* Ge$_3$Si$_3$N$_8$ (Pm), -2% uniaxial deformation along [001]: PET-OMAD-S+D3(BJ) (machine-learned potential) total energy per atom referenced to zero strain 3.113 meV atom⁻¹, uniaxial stress (+ tensile, − compressive) -4.386 GPa